The reaction [C4H12NSi]* + Ru(cymene)(chd) → [C4H12NSi]Ru(cymene)* + chd (Ru(cymene)(chd) = (1,3-cyclohexadiene)(p-cymene)ruthenium) at a full inhibitor layer of bis(dimethylamino)dimethylsilane (bound by SiMe2(NMe2)2 + H* → SiC4H12N* + C2H7N; 2.1 per nm²), less one molecule per cell, on amorphous SiO$_{2}$ with 4.1 OH/nm² (1.45 nm² cell, gas at 10 Pa) was studied in transition-state theory on HSE06-D3(BJ)//r²SCAN+rVV10 (remark: not checked against measurements; from a constrained structure, not a true saddle; one patch of a glass that a learned potential made; other bonds change too; the reference layer relaxed to a lower form; the separated products may be too high; the slab has a lower form; the true top may be higher; with estimated vibrations), where its lg(r$_{net}$ / s⁻¹) per site, competing pathways excluded, T = 150 °C equals -26.5, its lg(r$_{net}$ / s⁻¹) per site, competing pathways excluded, T = 250 °C equals -22.0 and its lg(r$_{net}$ / s⁻¹) per site, competing pathways excluded, T = 350 °C equals -19.0.